Compound  Symmetry  Method  Computed min. direct gap [eV]
rhombohedral Sr3Sc4O9  R3  HSE06  5.11